{"formula": "RbDyGeBr₆", "sg": "P312", "xc": "r2SCAN+rVV10", "distance to the next valence band [eV]": 0.90}
{"formula": "C₁₃H₈N₂O₅", "sg": "P1̄", "xc": "r2SCAN+rVV10", "distance to the next valence band [eV]": 0.01}
{"formula": "SrMg3TiN4", "sg": "Cm", "xc": "DFT (r2SCAN)", "distance to the next valence band [eV]": 0.07}
{"formula": "Cr₂ZrO₈", "sg": "P3̄m1", "xc": "r2SCAN+rVV10", "distance to the next valence band [eV]": 0.00}
{"formula": "Sr₂Ag₂TeSeF₂", "sg": "P4mm", "xc": "DFT (r2SCAN)", "distance to the next valence band [eV]": 0.00}
{"formula": "Cs₄GeCl₆", "sg": "R3̄c", "xc": "r2SCAN+rVV10", "distance to the next valence band [eV]": 0.00}
{"formula": "Sb(SeO3)F", "sg": "P21/m", "xc": "r2SCAN+rVV10", "distance to the next valence band [eV]": 0.00}
{"formula": "Ba₂Ca₂P₂O", "sg": "I4/mmm", "xc": "r2SCAN+rVV10", "distance to the next valence band [eV]": 0.00}
{"formula": "C₁₄H₁₄CdN₄O₄", "sg": "Iba2", "xc": "r2SCAN+rVV10", "distance to the next valence band [eV]": 0.00}
{"formula": "Hf₂RhIrBi₂", "sg": "Pm", "xc": "DFT (r2SCAN)", "distance to the next valence band [eV]": 0.00}
{"formula": "BiAlO3", "sg": "C2/c", "xc": "DFT (r2SCAN)", "distance to the next valence band [eV]": 0.03}
{"formula": "C4H20B20Te4", "sg": "P-1", "xc": "r2SCAN+rVV10", "distance to the next valence band [eV]": 0.20}
{"formula": "AcRe₂O₈Br", "sg": "C2/m", "xc": "DFT (r2SCAN)", "distance to the next valence band [eV]": 0.02}
{"formula": "CsLiThTe₃", "sg": "Cmcm", "xc": "r2SCAN+rVV10", "distance to the next valence band [eV]": 0.00}
{"formula": "LaAlTe₃", "sg": "C2/m", "xc": "r2SCAN+rVV10", "distance to the next valence band [eV]": 0.61}
{"formula": "Na4PdU3N8", "sg": "C2/m", "xc": "DFT (r2SCAN)", "distance to the next valence band [eV]": 0.45}